Simulation summary

Crystal & Symmetry & System & Functional & Static permittivity, as AMSET was given it & Polar phonon's effective energy [meV] \\
\hline
Ta2Pd3Se8 & #55 & - & phonons at Γ and the response to a field (r2SCAN+rVV10) & 14.9 & 15 \\
CuSe3Br & #53 & - & phonons at Γ and the response to a field (r2SCAN+rVV10) & 10.0 & 13 \\
Ag2CdGeSe4 & I-4 & temperature: 600, bands: hse06, carriers: electrons, doping: 19 & phonons at Γ and the response to a field (r2SCAN) & 11.5 & 20 \\
Ba3Rh(CN)3 & #176 & - & phonons at Γ and the response to a field (r2SCAN) & 13.7 & 29 \\